DFT results

## V_Si near the interface of a pseudomorphic Si<sub>0.75</sub>Ge<sub>0.25</sub> epilayer on Si(001), 7.6 Å into Si<sub>0.75</sub>Ge<sub>0.25</sub> from interface 1, local environment 1 Ge + 3 Si
HISS results
remark: one site in one model; the same calculation in HSE06 missed its lab check
transition level above valence band of Si0.75Ge0.25 (+1/0): 0.12 eV
transition level above valence band of Si0.75Ge0.25 (0/-1): 0.73 eV
transition level above valence band of Si0.75Ge0.25 (-1/-2): 1.05 eV

## H interstitial near the interface between HfO<sub>2</sub>/SiO<sub>2</sub> and Si<sub>0.75</sub>Ge<sub>0.25</sub>(001) strained to Si, depth 0.5 Å in Si<sub>0.75</sub>Ge<sub>0.25</sub> from interface 4 between its lower (001) face and SiO<sub>2</sub>, coordinated by 1 Si at q = +1, by 1 Si at q = -1
HSE06 results
remark: one site in one model; a metastable level; this method missed its lab check
transition level above valence band of Si0.75Ge0.25 (0/-1): 0.23 eV
transition level below conduction band of Si0.75Ge0.25 (0/-1): 0.68 eV
transition level above valence band of amorphous HfO2 (0/-1): 3.74 eV
transition level below conduction band of amorphous HfO2 (0/-1): 1.82 eV
transition level above valence band of amorphous SiO2 (0/-1): 4.31 eV
transition level below conduction band of amorphous SiO2 (0/-1): 3.17 eV

## dangling bond on a Si atom back-bonded to three Si, near the interface between SiO<sub>2</sub> and Si-strained Si<sub>0.75</sub>Ge<sub>0.25</sub>(001), depth in Si<sub>0.75</sub>Ge<sub>0.25</sub> = 0.8 Å, relative to interface 2
HISS results
remark: one site in one model; one charge is only metastable; the same calculation in HSE06 failed its lab check on Si and SiC
transition level above valence band of Si0.75Ge0.25 (+1/0): -0.24 eV